Calculated properties

- Si dangling bond (backed by two Si and one O) with added O near the interface of SiO2 on Si0.75Ge0.25(001) strained to Si, 0.8 Å into the Si0.75Ge0.25 from interface 2: hybrid DFT (HSE06) (remark: one site in one model; a lower structure may be missing; the passivant also bonds to other atoms; this method missed its lab check) transition level above valence band of Si0.75Ge0.25 (0/-1) 0.17 eV
- a Ge vacancy near the interface of pseudomorphic Si on Si0.75Ge0.25(001), 7.5 Å into the Si0.75Ge0.25 from interface 1, at a site bonded to 2 Ge + 2 Si: DFT (r2SCAN) (remark: one site in one model; a nearby site is lower; a lower state of another sort isn't counted; includes a wider rearrangement of the stack; the same calculation in HSE06 missed its lab check) transition level above valence band of Si0.75Ge0.25 (-1/-2) 0.54 eV